DFT results

rigid-ion Morse (force field) predicts that ordered Sr$_{1.5}$Ca$_{0.5}$Al$_{2}$O$_{5}$ in P1, no. 1 has a Θ$_{D}$ (elastic) of 459.1 K.
r2SCAN gives TaW$_{3}$Mo intermetallic in Fmm2, no. 42 a Θ$_{D}$ (elastic) of 360.6 K.
PBEsol predicts that Ru$_{3}$Pt$_{2}$Ni intermetallic in Cm, no. 8 has a Θ$_{D}$ (elastic) of 395.6 K.
PBEsol gives TiTaNi2Al4 in Pmm2 a Θ$_{D}$ (elastic) of 378.7 K.
PET-MAD-S 1.6 (machine-learned potential) predicts that Li6AgPdGa4Al6 in P-62m has a Θ$_{D}$ (elastic) of 426.0 K.
SevenNet-0 (machine-learned potential) gives potassium nickel trichloride in C2/m, no. 12 (remark: doubtful: it relaxed to a cell whose proportions differ from the given one's by over 8%) a Θ$_{D}$ (elastic) of 145.0 K.
PET-OMat-S (machine-learned potential) predicts that Co$_{4}$Hf$_{3}$Ge$_{2}$Si$_{2}$ in Immm, no. 71 has a Θ$_{D}$ (elastic) of 433.4 K.
PBEsol gives the calcium niobium bismuth oxide CaNbBi$_{2}$O$_{8}$ in Cmmm, no. 65 a Θ$_{D}$ (elastic) of 424.1 K.
r2SCAN gives Ta$_{3}$Ag$_{2}$ intermetallic in Fmmm, no. 69 a Θ$_{D}$ (elastic) of 281.0 K.
PBEsol predicts that Zr$_{2}$TiIr$_{2}$In$_{3}$ intermetallic in Amm2, no. 38 has a Θ$_{D}$ (elastic) of 301.9 K.
MACE-MPA-0 (machine-learned potential) predicts that Ta$_{6}$OsRu intermetallic in C2/m, no. 12 has a Θ$_{D}$ (elastic) of 296.5 K.
MACE-MPA-0 (machine-learned potential) predicts that LaSmRh4Si4 in Cmmm has a Θ$_{D}$ (elastic) of 370.9 K.
PBEsol predicts that SrMgPtGa2 in Imm2 has a Θ$_{D}$ (elastic) of 225.8 K.
PET-OMat-S (machine-learned potential) gives ordered Ga$_{0.5}$Al$_{0.5}$Sb in Pca2$_{1}$, no. 29 a Θ$_{D}$ (elastic) of 249.7 K.
PBEsol gives Sn2Si3C2Ge3 in I-4m2 a Θ$_{D}$ (elastic) of 348.5 K.
PET-OMat-S (machine-learned potential) gives TiV5S6 in P-31m a Θ$_{D}$ (elastic) of 646.7 K.
PBEsol predicts that LuYO4 in Cm has a Θ$_{D}$ (elastic) of 438.0 K.
MACE-MPA-0+D3(BJ) (machine-learned potential) gives ordered Mg$_{0.5}$Cd$_{0.5}$Te$_{0.5}$S$_{0.5}$ in Cm, no. 8 a Θ$_{D}$ (elastic) of 195.8 K.
WC gives SrHOBr in P6$_{3}$mc, no. 186 a Θ$_{D}$ (elastic) of 231.7 K.
SevenNet-0 (machine-learned potential) gives Sc$_{2}$AsPO$_{6}$ in R3m, no. 160 a Θ$_{D}$ (elastic) of 368.8 K.
PET-OMat-S+D3(BJ) (machine-learned potential) predicts that ordered In$_{0.2}$Ga$_{0.8}$P$_{0.8}$Sb$_{0.2}$ in Imm2, no. 44 has a Θ$_{D}$ (elastic) of 335.9 K.
PBEsol gives WRu$_{6}$Al$_{5}$ intermetallic in Cmmm, no. 65 a Θ$_{D}$ (elastic) of 502.9 K.
SevenNet-0 (machine-learned potential) gives the rubidium sodium cadmium selenide RbNaCdSe$_{2}$ in Cccm, no. 66 a Θ$_{D}$ (elastic) of 119.9 K.
PBEsol gives La$_{2}$Ir$_{2}$Ni intermetallic in Immm, no. 71 a Θ$_{D}$ (elastic) of 184.7 K.
HSE06 predicts that Sc$_{3}$Zn$_{4}$Sn$_{2}$ intermetallic in P$\bar{6}$2m, no. 189 has a Θ$_{D}$ (elastic) of 369.0 K.
r2SCAN predicts that Ti$_{2}$Al$_{3}$Pt$_{3}$ intermetallic in Pmmn, no. 59 has a Θ$_{D}$ (elastic) of 352.9 K.
EAM (force field) predicts that Ag$_{4}$Cu$_{3}$Pd$_{3}$ intermetallic in Cmmm, no. 65 has a Θ$_{D}$ (elastic) of 260.8 K.
PBEsol gives NaPSe$_{3}$ in P$\bar{1}$, no. 2 a Θ$_{D}$ (elastic) of 132.6 K.
r2SCAN gives CaNb$_{2}$IrPt intermetallic in Fmm2, no. 42 a Θ$_{D}$ (elastic) of 282.2 K.
MACE-MPA-0+D3(BJ) (machine-learned potential) predicts that InGaAl3P5 in Imm2 has a Θ$_{D}$ (elastic) of 420.4 K.
r2SCAN predicts that Hf3TiZr4O4 in P3m1 has a Θ$_{D}$ (elastic) of 453.3 K.
r2SCAN predicts that the zirconium titanium iron arsenide Zr$_{2}$Ti$_{2}$Fe$_{2}$As$_{3}$ in Amm2, no. 38 has a Θ$_{D}$ (elastic) of 430.1 K.